Calculated properties

Calculations on a Ga-for-Mg substitution paired with a Mg vacancy defect in MgO (Fm-3m) (charge 0, spin 1/2, about Cs symmetry, nucleus: Mg with 6 O at 2.01 to 2.23 Å, 2.23 Å from the atom with the most spin) with PBEsol on HSE06 geometries (remark: HSE06, which gave the structure, may spread the hole too far) yield a C<sub>Q</sub>(²⁵Mg) of 2.51 MHz and a Voronoi atomic spin population ρ of 0.006 electrons.